BiP3Y4 (space group No. 65); MS-PBEl; density of states within about 0.2 eV of the Fermi level 0.109 states/eV per atom